First-principles data

According to LAK, LaNiGa2 (space group Cmmm) (crystal structure from r2SCAN, cell edges a, c, b in order of increasing length) has a ballistic conductance per unit area across the (001) plane of 0.672 ×10¹⁵ S/m², a ballistic conductance per unit area across the (100) plane of 0.598 ×10¹⁵ S/m², a ballistic conductance per unit area across the (010) plane of 0.224 ×10¹⁵ S/m², a ballistic conductance per unit area across the (110) plane of 0.585 ×10¹⁵ S/m², a ballistic conductance per unit area across the (101) plane of 0.657 ×10¹⁵ S/m² and a ballistic conductance per unit area across the (011) plane of 0.656 ×10¹⁵ S/m².
At the DFT-PBEsol level, MoSi2-type Au2Al (r2SCAN-relaxed structure) (remark: the lattice has imaginary phonons at 295 K in one or more functionals) shows a ballistic conductance per unit area across the (001) plane of 0.585 ×10¹⁵ S/m², a ballistic conductance per unit area across the (100) plane of 0.723 ×10¹⁵ S/m², a ballistic conductance per unit area across the (110) plane of 0.729 ×10¹⁵ S/m², a ballistic conductance per unit area across the (101) plane of 0.702 ×10¹⁵ S/m² and a ballistic conductance per unit area across the (111) plane of 0.720 ×10¹⁵ S/m².
At the RPBE level, Ti2PbC MAX phase (remark: not checked against measurements) shows a ballistic conductance per unit area across the (0001) plane of 0.265 ×10¹⁵ S/m², a ballistic conductance per unit area across the (10-10) plane of 0.683 ×10¹⁵ S/m², a ballistic conductance per unit area across the (11-20) plane of 0.682 ×10¹⁵ S/m², a ballistic conductance per unit area across the (10-11) plane of 0.676 ×10¹⁵ S/m² and an average Sharvin conductance per unit area over all plane orientations of 0.577 ×10¹⁵ S/m².
According to LAK, HfMoGe (space group Pnma) (geometry optimized at the r²SCAN level, axis convention b < a < c) has a ballistic conductance per unit area across the (001) plane of 0.333 ×10¹⁵ S/m², a ballistic conductance per unit area across the (100) plane of 0.319 ×10¹⁵ S/m², a ballistic conductance per unit area across the (010) plane of 0.275 ×10¹⁵ S/m², a ballistic conductance per unit area across the (110) plane of 0.290 ×10¹⁵ S/m², a ballistic conductance per unit area across the (101) plane of 0.318 ×10¹⁵ S/m² and a ballistic conductance per unit area across the (011) plane of 0.282 ×10¹⁵ S/m².
According to RPBE, ZrNiGa (space group P-62m) (remark: not checked against measurements; the lattice has imaginary phonons at 295 K in one or more functionals) has a ballistic conductance per unit area across the (0001) plane of 0.554 ×10¹⁵ S/m², a ballistic conductance per unit area across the (10-10) plane of 0.0913 ×10¹⁵ S/m², a ballistic conductance per unit area across the (11-20) plane of 0.0920 ×10¹⁵ S/m², a ballistic conductance per unit area across the (10-11) plane of 0.479 ×10¹⁵ S/m² and an average Sharvin conductance per unit area over all plane orientations of 0.291 ×10¹⁵ S/m².
At the DFT-HSE06 level, BaTl2 (space group P6_3/mmc) (r2SCAN-relaxed structure) shows a ballistic conductance per unit area across the (0001) plane of 0.0513 ×10¹⁵ S/m², a ballistic conductance per unit area across the (10-10) plane of 0.0736 ×10¹⁵ S/m², a ballistic conductance per unit area across the (11-20) plane of 0.0739 ×10¹⁵ S/m² and a ballistic conductance per unit area across the (10-11) plane of 0.0698 ×10¹⁵ S/m².
According to LAK, B2 rhodium aluminide (r2SCAN-relaxed structure) has a ballistic conductance per unit area across the (001) plane of 0.453 ×10¹⁵ S/m², a ballistic conductance per unit area across the (110) plane of 0.399 ×10¹⁵ S/m² and a ballistic conductance per unit area across the (111) plane of 0.406 ×10¹⁵ S/m².
At the LAK level, LuPtGe (space group Pnma) (r2SCAN structure, axes b < a < c) shows a ballistic conductance per unit area across the (111) plane of 0.480 ×10¹⁵ S/m².